Calculated properties

* A-La2O3, Cd incorporated on the La sublattice: DFT-HSE06 (remark: a further charge may be stable; not checked against measurements) lowest stable charge state -3 e